First-principles data

Ba₄IrAu (space group I4/mcm) / r2SCAN meta-GGA / electronic density of states at the Fermi level N(EF): 0.50 per eV per atom